| crystal | space group | case | functional | remark | surface energy per unit area [J/m2] |
|---|---|---|---|---|---|
| YNi3P3 | I4/mmm | (109) surface, no spin | r2SCAN meta-GGA | - | 1.02 |
| monoclinic CaP2O6N2H6 | P21/c | (100) slab | r2SCAN+rVV10 | - | 0.78 |
| Pb2MgTeO6 | R-3 | (20-25) surface | r2SCAN+rVV10 | perhaps lowered by a distortion | 1.16 |
| hexagonal Sc2CO | P-6m2 | (10-10) slab | r2SCAN meta-GGA | - | 1.39 |